First-principles data

When a C atom (in a molecule with no bond to the surface; bonded to 3 H and C; one of 8 alike) of intact adsorbed Hf(NEt2)4 on α-cristobalite SiO2(101) with 4.9 single silanols per nm² (coverage 0.61 per nm²) is calculated with r2SCAN ΔSCF on r2SCAN+rVV10 geometries (remark: its lab check passed, but had no case like this; at best metastable, as a reacted form is lower), the core-level C 1s binding energy (from the vacuum level of the adsorbate-free surface, calibrated to one measured line) is 290.22 eV.

When the reaction Cl(g) → Cl(surface) on Si(111)-Cl surface with 5.2 nm⁻² of additional adsorbed Cl on top of one Cl per top Si atom (1.15 nm² slab cell) is calculated with RPBE//r2SCAN+rVV10 (remark: r2SCAN+rVV10 missed its lab check on metals; a rebuilt layer, which a real surface needn't reach), the mean reaction energy (from zero up to this coverage) is -2.01 eV.

We ran HISS on vacant O site near the boundary between non-crystalline ZrO$_{2}$ and non-crystalline Al$_{2}$O$_{3}$ (0.1 Å from interface 1 in a-Al$_{2}$O$_{3}$, coordinated by 1 Al and 2 Zr) (remark: one site in one model; one charge is only metastable; the glass itself may hold the carrier; the defect moves or rebonds away from this site; a nearby site is lower; a lower state of another sort isn't counted; the same calculation in HSE06 missed its lab check) and found that its transition level above valence band of amorphous ZrO2 (+1/0) is 6.20 eV.

When the reaction In* + 3 F* + 3 HNMe2(g) → In vacancy + In(NMe2)3(g) + 3 HF(g) at a top In atom (originally bonded to 6 F) on InF$_{3}$(01-12) (1.17 nm² slab cell) is calculated with HSE06-D3(BJ)//r2SCAN+rVV10 (remark: r2SCAN+rVV10 missed its lab check on which materials etch), the overall reaction energy per atom removed is 6.47 eV.

We ran ωB97X-D3(BJ) on gaseous SnCl3(NiPr2) (name: trichloro(diisopropylamido)tin) and found that its zero-point energy is 5.450 eV.

We ran PBEsol ΔSCF on r2SCAN+rVV10 geometries on a surface Zr atom (bonded to 6 O, and to O of the adsorbate; 1.7 Å below the adsorbate-free surface's top heavy atom) beside intact adsorbed EtOH on hydroxylated monoclinic ZrO2(-111), with 4.5 bridging OH per nm² (coverage 0.75 per nm²) (remark: its lab check passed, but had no case like this; its calibration, in a metal, may not carry over; a bond of the surface opens; less sure for a transition metal in a compound) and found that its core-level Zr 3d5/2 binding energy (from the vacuum level of the adsorbate-free surface, calibrated to one measured line) is 185.82 eV.

We ran ωB97M-V with measured sublimation enthalpies and rev-vdW-DF2's formation energy of the solid on the reaction Co(iPr-dad)2(g) + 4 SiH3Cl(g) → CoSi2(s) + 8/3 CH3CCH(g) + 2 SiCl2(g) + 2 CH3CN(g) + C2H4(g) + 2 HCN(g) + 32/3 H2(g) (iPr-dad: 1,4-diisopropyl-1,4-diazabutadiene) (remark: this method missed its lab check) and found that its reaction enthalpy at 298 K is 11.44 eV.

We ran PBEsol on r2SCAN+rVV10 geometries on the Mo(110)/wz-Al$_{0.75}$Sc$_{0.25}$N(0001)/Mo(110) heterostructure under short-circuit conditions (8 cation layers thick, ordered alloy with zigzag minority-cation chains, bcc Mo strained to match the film, abrupt interfaces, single domain) (remark: the same calculation in HSE06 missed its lab check; the electrode is strained by up to 6.3%) and found that its electron barrier (interface that the polarization points away from) is 1.18 eV, its electron barrier (interface that the polarization points toward) is 1.92 eV, its hole barrier (interface that the polarization points away from) is 2.48 eV and its hole barrier (interface that the polarization points toward) is 1.74 eV.